First-principles data

PET-MAD-S 1.6 (machine-learned potential) predicts that Cd₄At₇Cl (space group P1) has a transverse sound velocity v_t of the polycrystalline aggregate of 0.763 km/s and a Debye characteristic temperature from elastic data of 73.12 K. PET-MAD-S 1.6+D3(BJ) (machine-learned potential) predicts that Cu3AgZn2Si2S8 (space group C2) has a transverse sound velocity v_t of the polycrystalline aggregate of 2.537 km/s and a Debye characteristic temperature from elastic data of 322.1 K. DFT-PBEsol gives ordered Sn₁.₅Ge₁.₅N₄ (space group Imm2) a transverse sound velocity v_t of the polycrystalline aggregate of 4.070 km/s and a Debye characteristic temperature from elastic data of 594.2 K. PET-OMat-S (machine-learned potential) predicts that Ag₁₂InAu₃ (space group Im3̄m) has a transverse sound velocity v_t of the polycrystalline aggregate of 1.378 km/s and a Debye characteristic temperature from elastic data of 176.7 K. DFT-r2SCAN predicts that ordered CaTa₁.₅Nb₀.₅Ru₃ (space group I4mm) has a transverse sound velocity v_t of the polycrystalline aggregate of 2.775 km/s and a Debye characteristic temperature from elastic data of 355.9 K. MACE-MPA-0 (machine-learned potential) predicts that TaMo₂Si₄ (space group Amm2) has a transverse sound velocity v_t of the polycrystalline aggregate of 4.360 km/s and a Debye characteristic temperature from elastic data of 595.8 K. MACE-MPA-0 (machine-learned potential) predicts that IrPdNi4Ge4Si2 (space group I4mm) has a transverse sound velocity v_t of the polycrystalline aggregate of 2.078 km/s and a Debye characteristic temperature from elastic data of 289.2 K. PET-OMAD-S (machine-learned potential) gives ordered Sc₆IrTe₁.₅Se₀.₅ (space group P6̄) a transverse sound velocity v_t of the polycrystalline aggregate of 2.440 km/s and a Debye characteristic temperature from elastic data of 294.5 K. MACE-MPA-0 (machine-learned potential) gives ordered Cd₀.₁₂₅Hg₀.₁₂₅Zn₀.₇₅Te₀.₈₇₅Se₀.₁₂₅ (space group Cm) a transverse sound velocity v_t of the polycrystalline aggregate of 1.805 km/s and a Debye characteristic temperature from elastic data of 192.1 K. PET-MAD-S 1.6 (machine-learned potential) predicts that AgSnSiAs3 (space group P1) has a transverse sound velocity v_t of the polycrystalline aggregate of 2.122 km/s and a Debye characteristic temperature from elastic data of 241.9 K. DFT-PBEsol predicts that VRu₃Ge₂ (space group P4/mmm) has a transverse sound velocity v_t of the polycrystalline aggregate of 3.191 km/s and a Debye characteristic temperature from elastic data of 447.8 K. PET-OMat-S (machine-learned potential) predicts that Zr₆C₃N (space group C2) has a transverse sound velocity v_t of the polycrystalline aggregate of 4.089 km/s and a Debye characteristic temperature from elastic data of 540.8 K. PET-OMat-S (machine-learned potential) predicts that PdAuCu₂In₄Sn₈ (space group C2/m) has a transverse sound velocity v_t of the polycrystalline aggregate of 1.073 km/s and a Debye characteristic temperature from elastic data of 123.2 K. DFT-r2SCAN predicts that Co₈Ga (space group I4/mmm) has a transverse sound velocity v_t of the polycrystalline aggregate of 3.147 km/s and a Debye characteristic temperature from elastic data of 469.1 K. PET-OMat-S (machine-learned potential) predicts that ZrMnIn3 (space group P2/m) (remark: not the ground state) has a transverse sound velocity v_t of the polycrystalline aggregate of 2.114 km/s and a Debye characteristic temperature from elastic data of 253.3 K. MACE-MPA-0 (machine-learned potential) predicts that Mn₆In₃GaAl₂ (space group Cm) (remark: doubtful: it relaxed to a cell whose proportions differ from the given one's by over 8%) has a transverse sound velocity v_t of the polycrystalline aggregate of 2.204 km/s and a Debye characteristic temperature from elastic data of 295.3 K. SevenNet-0 (machine-learned potential) predicts that La2Pd5Pt3Al6 (space group Pm) has a transverse sound velocity v_t of the polycrystalline aggregate of 1.661 km/s and a Debye characteristic temperature from elastic data of 212.7 K. DFT-PBEsol gives ordered CdGeP₁.₅As₀.₅ (space group C2) a transverse sound velocity v_t of the polycrystalline aggregate of 2.667 km/s and a Debye characteristic temperature from elastic data of 312.1 K. BEEF-vdW predicts that AgHgSCl (space group Pmma) has a transverse sound velocity v_t of the polycrystalline aggregate of 0.942 km/s and a Debye characteristic temperature from elastic data of 104.3 K. DFT-PBEsol predicts that EuZnSbF (space group P4/nmm) has a transverse sound velocity v_t of the polycrystalline aggregate of 1.671 km/s and a Debye characteristic temperature from elastic data of 204.4 K. PET-OMat-S (machine-learned potential) gives Cu₃AgCd₂Sn₂Se₈ (space group C2) a transverse sound velocity v_t of the polycrystalline aggregate of 1.784 km/s and a Debye characteristic temperature from elastic data of 201.0 K. SevenNet-0 (machine-learned potential) gives TaTiCo3Ru3 (space group Pm) a transverse sound velocity v_t of the polycrystalline aggregate of 2.015 km/s and a Debye characteristic temperature from elastic data of 286.9 K. PET-OMat-S (machine-learned potential) predicts that Sn3Ge3Se2S2Te2 (space group Cm) has a transverse sound velocity v_t of the polycrystalline aggregate of 1.650 km/s and a Debye characteristic temperature from elastic data of 182.7 K. MACE-MPA-0 (machine-learned potential) gives ordered BiSbAs₀.₅P₁.₅ (space group Cm) a transverse sound velocity v_t of the polycrystalline aggregate of 1.501 km/s and a Debye characteristic temperature from elastic data of 168.4 K. DFT-r2SCAN predicts that Ca₃HfSn₂N₆ (space group C2/m) has a transverse sound velocity v_t of the polycrystalline aggregate of 4.080 km/s and a Debye characteristic temperature from elastic data of 570.2 K. MACE-MPA-0 (machine-learned potential) gives Hf₂AgPdCu₂ (space group I4/mmm) a transverse sound velocity v_t of the polycrystalline aggregate of 2.097 km/s and a Debye characteristic temperature from elastic data of 274.2 K. PET-OMat-S (machine-learned potential) predicts that Ta4VNi (space group Amm2) has a transverse sound velocity v_t of the polycrystalline aggregate of 1.818 km/s and a Debye characteristic temperature from elastic data of 241.4 K. PET-OMAD-S (machine-learned potential) gives BiSbIn₆S₁₂ (space group Pm) a transverse sound velocity v_t of the polycrystalline aggregate of 1.887 km/s and a Debye characteristic temperature from elastic data of 219.9 K. SevenNet-l3i5 (machine-learned potential) gives CdSrCa₃O₅ (space group Cm) a transverse sound velocity v_t of the polycrystalline aggregate of 3.540 km/s and a Debye characteristic temperature from elastic data of 477.6 K. SevenNet-0 (machine-learned potential) gives Mn2Co8Al3In3 (space group Pm) a transverse sound velocity v_t of the polycrystalline aggregate of 2.239 km/s and a Debye characteristic temperature from elastic data of 320.5 K. DFT-r2SCAN gives ordered SnSe₀.₂₅S₀.₂₅Te₀.₅ (space group Pm) a transverse sound velocity v_t of the polycrystalline aggregate of 1.574 km/s and a Debye characteristic temperature from elastic data of 165.8 K. PET-OMAD-S (machine-learned potential) predicts that ordered HfTa₁.₅Nb₀.₅WSi₂ (space group Pm) has a transverse sound velocity v_t of the polycrystalline aggregate of 2.623 km/s and a Debye characteristic temperature from elastic data of 346.4 K.